Computed values

Calculations on MgHfGa₂ intermetallic (P4/mmm) with GGA-PBEsol yield a density of states within about 0.2 eV of the Fermi level of 0.344 states/eV per atom, a mean Fermi velocity of 7.159 10⁵ m/s, a shear modulus (Hill average) of 61.10 GPa, a Young's modulus (Hill average) of 150.7 GPa, an elastic constant C11 of 161.1 GPa and an elastic constant C12 of 47.27 GPa.